DFT results

GaN, (Li_Ga–H_i) defect complex, charge +1, spin 1, about Cs symmetry, nucleus: Ga with 4 N at 1.93 to 1.95 Å, 1.95 Å from the atom with the most spin, mean of 2 alike, the lower in isotropic coupling's size of 2 such
functional: HSE06 hybrid DFT
remark: the isotropic part lacks core polarization
principal ⁶⁹Ga hyperfine value (smallest in size): -49.4 MHz
principal ⁶⁹Ga hyperfine value (middle in size): -51.1 MHz
principal ⁶⁹Ga hyperfine value (largest in size): -51.9 MHz